Within DFT-LDA, Cu6AsPS4Se4 (Amm2) (remark: doubtful: it includes the strain energy of another functional's geometry) is found to have an enthalpy of mixing ΔH_mix from the Fmm2 end members Cu₃AsS₂Se₂ and Cu₃PS₂Se₂ of 4.851 meV atom⁻¹.